r2SCAN+D3(BJ) run on InSiTe3 (P-31m) finished: volume = 31.3 Å³ per atom
HSE run on BaPdAlGa (R3m) (remark: without LO-TO splitting) finished: top optical phonon = 251 cm⁻¹
HSE run on HfAlC₂ (P4/mmm) finished: elastic constant C13 = 105.4 GPa, elastic constant C33 = 335.5 GPa, elastic constant C44 = 73.65 GPa, Poisson's ratio (Hill average) = 0.283, longitudinal speed of sound in a polycrystal = 6.357 km/s, transverse speed of sound in a polycrystal = 3.499 km/s
PBEsol+D3(BJ) run on CaZn7O8 (P3m1), +2.25% biaxial strain in the (10-10) plane finished: calculated smallest direct gap = 1.091 eV
GGA-PBEsol run on Ti₄Zr (I4/m) finished: resistivity at 300 K = 75.3 μΩ cm
HSE run on GaAlO₂ (R3̄m), +1.2% uniaxial strain parallel to [11̄00] finished: energy relative to the unstrained cell = 1.529 meV/atom, uniaxial stress, positive in tension = 3.938 GPa
HSE run on Hf3TiO8 (Immm) finished: calculated smallest direct gap = 4.265 eV
r²SCAN run on HfZrW2V4Ge4 (I4mm) finished: density of states within about 0.4 eV of the Fermi level = 0.551 states/eV per atom
r²SCAN run on NaLi₅O₆ (Cm) finished: density = 2.267 g/cm³, mean distance to the nearest neighbour = 1.741 Å, lattice constant a = 5.655 Å, lattice constant b = 11.01 Å, lattice constant c = 3.946 Å, β of the conventional cell = 113.5 °
GGA-PBEsol run on Mg₄ZnCdO₆ (C2/m) finished: calculated band gap = 2.46 eV
SevenNet-0 (machine-learned potential) run on BSi₂Sb (I4̄2d) (remark: without LO-TO splitting) finished: top optical phonon = 694 cm⁻¹
r2SCAN+SOC run on ZrTiV₁₀ (C2/m) finished: volume = 14.3 Å³ per atom
GGA-PBEsol run on BaCaBO₃F (P6̄) finished: calculated band gap = 3.40 eV
HSE run on magnesium cyanamide (R3̄m), +2.25% (0001) biaxial strain finished: calculated band gap = 5.28 eV
HSE run on MgRh2NiC (P4/mmm), -2.4% biaxial strain in the (110) plane, other dimensions held (remark: without LO-TO splitting) finished: top optical phonon = 588 cm⁻¹
GFN1-xTB (tight binding) run on Ga4NP2As (Cm), -1.2% biaxial strain in the (001) plane finished: energy relative to the unstrained cell = 2.303 meV/atom, mean in-plane stress, positive in tension = -1.538 GPa